When an In atom (with a share of the trapped electrons; neighbours O at 2.18, 2.22, 2.24 and 2.26 Å; nearest metal In at 2.94 Å; 1.61 Å from the defect) at an O vacancy (charge 0; the missing O was bonded to 3 In; nearest metals In at 1.6 Å, In at 1.8 Å, In at 2.3 Å, Ga at 3.6 Å and In at 3.8 Å) in amorphous indium gallium oxide with an atomic In:Ga ratio of 3:1 is calculated with LAK on r²SCAN geometries (remark: such values missed their lab check, which had only other elements; a learned potential made the glass; the sign means little, as η is near 1), the quadrupole coupling C_Q of ¹¹⁵In is -169 MHz and the field-gradient asymmetry η is 0.82.
When an In atom (with a share of the trapped electrons; neighbours O at 2.16, 2.16, 2.19 and 2.33 Å; nearest metal In at 2.93 Å; 1.87 Å from the defect) at an O vacancy (charge 0; the missing O was bonded to 3 In; nearest metals In at 1.5 Å, In at 1.9 Å, In at 2.7 Å, In at 2.8 Å and Zn at 2.9 Å) in amorphous indium zinc oxide with an atomic In:Zn ratio of 5:1 is calculated with DFT-r2SCAN (remark: such values missed their lab check, which had only other elements; a learned potential made the glass), the quadrupole coupling C_Q of ¹¹⁵In is -176 MHz and the field-gradient asymmetry η is 0.66.
We ran LAK on r²SCAN geometries on an In atom (bonded to 6 O; 2.93 Å from the defect) at interstitial H (charge +1; as a hydroxyl; nearest metals In at 2.5 Å, Ga at 2.6 Å, In at 2.6 Å, Ga at 2.8 Å and In at 2.8 Å) in amorphous indium gallium oxide with an atomic In:Ga ratio of 2:1 (remark: such values missed their lab check, which had only other elements; a learned potential made the glass) and found that its quadrupole coupling C_Q of ¹¹⁵In is 137 MHz.
We ran LAK on r²SCAN geometries on an In atom (bonded to 6 O at 2.05 to 2.45 Å) in amorphous In-Ga-Zn oxide (In:Ga:Zn = 3:1:1) (defect-free, quenched sample 5) (remark: such values missed their lab check, which had only other elements; a learned potential made the glass) and found that its quadrupole coupling C_Q of ¹¹⁵In is -396 MHz.
We ran DFT-r2SCAN on an In atom (bonded to 5 O; to 4 O without the defect; 2.84 Å from the defect) at interstitial H (charge -1; as a hydroxyl; nearest metals In at 2.6 Å, In at 2.7 Å, In at 2.8 Å, In at 2.8 Å and In at 2.9 Å) in amorphous In$_2$O$_3$ (a-In$_2$O$_3$) (remark: such values missed their lab check, which had only other elements; a learned potential made the glass; metals trap two of the electrons, and in HSE06 such forms are almost never as stable as charge +1; includes a lasting rearrangement of the glass) and found that its quadrupole coupling C_Q of ¹¹⁵In is -170 MHz and its field-gradient asymmetry η is 0.52.
When an In atom (with a share of the trapped electrons; neighbours O at 2.12, 2.19, 2.32 and 2.59 Å; nearest metal Ga at 2.76 Å; 2.91 Å from the defect) at interstitial H (charge -1; as a hydroxyl; nearest metals In at 2.6 Å, In at 2.7 Å, In at 2.7 Å, In at 2.8 Å and In at 2.9 Å) in amorphous In-Ga-Zn oxide (In:Ga:Zn = 2:3:1) is calculated with LAK on r²SCAN geometries (remark: such values missed their lab check, which had only other elements; a learned potential made the glass; it may ionize in a larger cell; metals trap two of the electrons, and in HSE06 such forms are almost never as stable as charge +1; includes a lasting rearrangement of the glass), the quadrupole coupling C_Q of ¹¹⁵In is -406 MHz and the field-gradient asymmetry η is 0.85.
When an In atom (bonded to 6 O; 3.71 Å from the defect) at interstitial H (charge -1; as H on metal; nearest metals Ga at 1.6 Å, Ga at 2.9 Å, In at 3.0 Å, Zn at 3.5 Å and Ga at 3.5 Å) in amorphous multicomponent oxide with In, Ga and Zn cations in a mole ratio of 3:2:1 is calculated with DFT-r2SCAN (remark: such values missed their lab check, which had only other elements; a learned potential made the glass; usually not the lowest form at this charge), the quadrupole coupling C_Q of ¹¹⁵In is 189 MHz and the field-gradient asymmetry η is 0.13.
We ran HSE06 on r²SCAN geometries on an In atom (neighbours O at 2.15, 2.24, 2.25, 2.26 and 2.33 Å; H at 1.77 Å; nearest metal Ga at 3.29 Å; 1.77 Å from the defect) at interstitial H (charge -1; as H on metal; nearest metals In at 1.8 Å, Ga at 2.3 Å, Ga at 2.5 Å, In at 3.0 Å and In at 3.1 Å) in amorphous indium gallium oxide with an atomic In:Ga ratio of 1:2 (remark: such values missed their lab check, which had only other elements; a learned potential made the glass; usually not the lowest form at this charge; the sign means little, as η is near 1) and found that its quadrupole coupling C_Q of ¹¹⁵In is 275 MHz and its field-gradient asymmetry η is 0.96.